Within vdW-DF, tetragonal Mg2Y2HgAu3 in I4mm is found to have a DOS near E_F (about ±0.2 eV) of 0.549 states/eV per atom.
Within rVV10, monoclinic CoAsO4 in C2/m (+2.4% isotropic strain within the (100) plane) is found to have a V/N of 11.0 A^3/atom.
monoclinic Lu2In2Se5S in Cm was studied in rVV10, where its ρ_calc equals 5.923 g/cm³, its average distance from each atom to its closest neighbor equals 2.660 Å, its a-axis length equals 20.51 Å, its unit-cell parameter b equals 4.118 Å, its unit cell dimension c equals 7.125 Å and its angle between the a and c axes of the conventional cell equals 110.3 degrees.
Within r2SCAN meta-GGA, Cs2PbCl2I2 in I4/mmm (remark: without LO-TO splitting) is found to have a highest phonon wavenumber at q = 0 (without LO–TO splitting) of 125 cm^-1.